{"compound": "AuCaF5", "space_group": "P-1", "method": "r²SCAN", "enthalpy of formation [eV atom⁻¹]": -2.47}
{"compound": "BiLaK2S4", "space_group": "P2/m", "method": "GGA-PBEsol", "enthalpy of formation [eV atom⁻¹]": -1.39}
{"compound": "Ti2NbCN2", "space_group": "Amm2", "method": "GGA-PBEsol", "enthalpy of formation [eV atom⁻¹]": -1.01}
{"compound": "VAu", "space_group": "P4/mmm", "method": "MACE-MPA-0 (machine-learned potential)", "enthalpy of formation [eV atom⁻¹]": 0.07}
{"compound": "BaMgN12", "space_group": "F222", "method": "HSE06", "atomic volume [Å^3/atom]": 14.3}
{"compound": "Bi2Mn2Eu", "space_group": "P-3m1", "method": "HSE12s", "remark": "not the ground state", "Debye temperature from elastic wave velocities [K]": 189.4}
{"compound": "B3N2As", "space_group": "P3m1", "system": "at a pressure of 6 GPa", "method": "HISS", "DOS within ~0.2 eV of E_F [states/eV per atom]": 0.043}
{"compound": "SrO", "space_group": "P4_2/mnm", "method": "G0W0+BSE", "index of refraction n at a wavelength of 589 nm accounting for electron-hole attraction": 1.859, "experiment": "SrO (Fm-3m): refractive index 1.87 (at 589.3 nm, 293 K)"}